Calculated properties

According to r2SCAN, LiMg2SbP (Immm) has a transparency bandwidth above the lowest plasmon energy of 0.00 eV, a photon-energy span of the hyperbolic band of 1.63 eV, a chroma C* of 11, a CIE L* of 57, an a* (redness/greenness) of 11 and a b* of -3.